First-principles data

Sr2CaYS4 in P2/m / r²SCAN / shear modulus: 43.5 GPa / Young's modulus: 107 GPa / Poisson ratio: 0.23 / density: 3.68 g/cm³ / hydrostatic bulk modulus: 65.3 GPa / universal anisotropy index: 0.64